BaMgPdCd (space group Cm, No. 8)
functional: r²SCAN
density of states N(E) averaged over approximately E$_F$ ± 0.4 eV: 0.540 states/eV per atom
highest Γ-point phonon frequency of the simulation cell: 254.6 1/cm

cupric oxide (CuO) (space group P3$_2$21, No. 154)
functional: HSE06+D3(BJ)
density of states N(E) averaged over approximately E$_F$ ± 0.4 eV: 0.400 states/eV per atom
highest Γ-point phonon frequency of the simulation cell: 524.6 1/cm

Nb2VCuAu (space group I4mm)
functional: MGGAC
density of states N(E) averaged over approximately E$_F$ ± 0.4 eV: 0.665 states/eV per atom

Ni$_3$CuPt$_2$ (space group C2/m, No. 12)
functional: LDA
density of states N(E) averaged over approximately E$_F$ ± 0.4 eV: 1.503 states/eV per atom
spin polarization near E$_F$: -35.84 %
maximum spin magnetic moment on a single atom: 0.586 μ_B